First-principles data

We ran r2SCAN on an Au atom occupying a Ti lattice site in rutile TiO2 (P4_2/mnm) (net spin 1 μB at charge 0 and 0 μB at charge -1, in a metastable form at charge 0 and -1) (remark: one charge is never the lowest (negative U); depends on the cell's size; a lower state was found; this method missed its lab check) and found that its transition level ε(0/-) measured from the VBM is 0.94 eV and its transition level ε(0/-) measured down from the CBM is 1.27 eV. When Re interstitial migration in titanium carbide TiC (Fm-3m) is calculated with optB86b-vdW on r2SCAN geometries (remark: not checked against measurements), the 3D migration barrier is 1.18 eV, the solution energy at the highest saddle point, relative to bulk Re is 10.14 eV, the energy of the true interstitial relative to the lowest-energy configuration, in which it occupies a host site is 0.41 eV and the interstitial migration energy Em along a path that never takes a substitutional site is 1.33 eV. We ran r2SCAN on a N atom occupying an O lattice site in hafnium zirconium oxide HfZrO4 (Pc) (on the O site with 1 Hf + 2 Zr neighbours at a mean 2.11 Å, net spin 0 μB at charge +3 and 1 μB at charge +2, in a metastable form at charge +2) (remark: it has rearranged away from the named sites; one vibration describes it poorly; such values missed their lab check) and found that its effective phonon frequency ħΩ for charge state +3 in the +3/+2 configuration coordinate diagram is 65 meV, its Huang–Rhys S of the final charge state +2 after a vertical transition at the geometry of charge state +3 is 98 and its effective phonon frequency ħΩ for charge state +2 in the +3/+2 configuration coordinate diagram is 33 meV. When an ordered monolayer of the sulfonic acid C6H6O3S (R-SO3H → RSO3* + H*, R = phenyl, H* on a surface anion) on bare β-Ga2O3(010) (2.91 molecules per nm², 2 per cell) is calculated with rev-vdW-DF2 (remark: this kind of calculation missed its lab check; such changes were mostly too negative), the WF shift vs. uncoated substrate (flat-band vacuum-level step) is -0.85 eV. We ran PBEsol on the Σ3 (11-1)/(-1-15)[1-10] asymmetric tilt grain boundary in fcc Cu (pulled along its normal at 0 K with the lateral lattice held, 39-site bicrystal 2.5 Å across at its narrowest with boundaries 14 Å apart, 450 eV cutoff, strain counted from the clean bicrystal's length, tension positive) (remark: not fully relaxed; a rearranged structure's, as it has already given way in part) and found that its normal stress under 18% tensile strain is 13.2 GPa, its normal stress under 21% tensile strain is 12.5 GPa and its normal stress under 24% tensile strain is 12.6 GPa. We ran r2SCAN on HSE06 geometries on substitutional Ag in C (Fd-3m) (charge -1, spin 1, about C3v symmetry, nucleus: C with 3 C at 1.47 to 1.50 Å and 1 Ag at 1.90 Å, 1.9 Å from the atom with the most spin, mean of 3 alike) (remark: in a test radical the isotropic part was over 25% off the all-electron value) and found that its isotropic HFCC for ¹³C is 36.8 MHz and its ¹³C anisotropic hyperfine parameter b (A∥ = a + 2b) is 22.7 MHz. We ran r2SCAN on Al on Si's site next to interstitial Cu in alpha-quartz SiO2 (P3221) (in its lowest form at each charge) (remark: not checked against measurements) and found that its V_rel (q = 0) is 19.1 Å³, its biaxial strain coefficient of the formation energy, (001) plane, tensile strain positive, charge state q = 0 is -96 meV/%, its strain derivative of the defect formation energy for uniaxial stress along [100] (tensile strain positive), charge state 0, minimum over defect orientations is -58 meV/% and its rate of change of the formation energy with uniaxial-stress tensile strain along [100], q = 0, highest value over orientations is -23 meV/%. When (Bi, Sc) co-substituted perovskite SrTiO3 (2 Bi on Sr sites and 2 Sc on Ti sites per 8 formula units) (one quasi-random cell, stress-free, space group Cc, pseudocubic axes a ≤ b ≤ c, single domain at 0 K and fixed strain) is calculated with r2SCAN+rVV10 with PBEsol's Born charges and ε∞ (remark: this method missed its lab check; the cell is polar, so this may be a frozen ferroelectric's response; omits the quantum motion that keeps real SrTiO3 non-polar), the smallest eigenvalue of the static dielectric tensor is 31.4, the principal static dielectric constant ε2 (ε1 ≤ ε2 ≤ ε3) is 48.0 and the largest principal static dielectric constant is 105. We ran r2SCAN on a Zn atom (bonded to 5 O; to 4 O without the defect; 3.67 Å from the defect) at interstitial H (charge -1; as H on metal; nearest metals Zn at 1.6 Å, Zn at 1.7 Å, Zn at 2.7 Å, Zn at 2.9 Å and Zn at 3.0 Å) in amorphous oxide of Ga and Zn in the atomic ratio 1:5 (remark: not checked against measurements; a learned potential made the glass; usually not the lowest form at this charge; includes a lasting rearrangement of the glass; without the cell's charged background, about 0.2 eV higher per unit of positive charge; with the core hole its sign may differ) and found that its initial-state ΔBE(Zn 1s) vs. the Zn mean in the defect-free film is -0.36 eV and its initial-state Zn 1s core-level shift (CLS) from the same atom's binding energy in the pristine structure is -0.52 eV. When the etch step (*Si)2(*SiH)SiF + HF(g) → (*Si)(*SiH)SiF2 + *SiH (HF breaking the Si-Si back bond; doped with P; P in place of a subsurface Si, two bonds from the site) on hydrogen-passivated Si(100)-2×1 surface with one hydrogen atom on each dimer atom (1.18 nm² cell) is calculated with RPBE//r2SCAN+rVV10 (remark: not checked against measurements; a state is metallic, and so sensitive to the k-mesh; for very heavy doping, and the dopant's effect is uncertain by about 0.1 eV), the ΔE (separated reactants → product) is -0.17 eV. When Be on Si's site in 4H-SiC (P63mc) (4H polytype, charge 0, spin 1, on the hexagonal site of Si, about Cs symmetry, nucleus: Si with 4 C at 1.87 to 1.89 Å, 1.87 Å from the atom with the most spin, mean of 2 alike) is calculated with PBEsol on HSE06 geometries, the Voronoi spin population of the atom is 0.004 electrons. We ran r2SCAN+rVV10//rev-vdW-DF2 on Zr(MeCp)2(CH3) adsorbed on Si-terminated ZrSi2(021) (axes c < a < b) (remark: the same calculation in rev-vdW-DF2 missed its lab check) and found that its E_f [reference phases: Zr(s), CH4(g), H2(g)] is 10.94 eV.